Formula; Symmetry; Method; Shear modulus [GPa]; Young's modulus [GPa]
YCu5Al7; Imm2, no. 44; r2SCAN meta-GGA; 83; 202
Ho2Nb3Si4; P21/c; r2SCAN meta-GGA; 103; 251
thallium calcium chloride (TlCaCl3); Pnma, no. 62; r2SCAN+rVV10; 11; 30
FeVTe3; P21/m; r2SCAN+rVV10; 18; 44
Ti2Mo2C3; R-3m, no. 166; r2SCAN meta-GGA; 141; 361
Bi2HgSe4; C2/m, no. 12; r2SCAN+rVV10; 13; 34
NaCa4B3N6; Im-3m; r2SCAN meta-GGA; 51; 130
Ba2CdO3; C2/c; r2SCAN meta-GGA; 28; 74
In12OsV3O28; Imm2, no. 44; r2SCAN meta-GGA; 71; 186
Zr3InN; Cmcm, no. 63; r2SCAN+rVV10; 81; 204
Cu3MgFe2O8; R-3m, no. 166; r2SCAN+U; 61; 165
IrCu3; Pnma, no. 62; r2SCAN meta-GGA; 70; 187
Nb2Se9; P-1, no. 2; r2SCAN+rVV10; 12; 30
Pb3CdSe4; R-3m, no. 166; r2SCAN meta-GGA; 23; 60
Rb2Bi3; Immm, no. 71; r2SCAN+rVV10; 12; 30
chalcopyrite-type zinc germanium phosphide; -; r2SCAN+rVV10; 55; 137